| formula | symmetry | functional | V/N [Å3/atom] |
|---|---|---|---|
| RuAl2 | Fddd | GGA-PBEsol | 13.7 |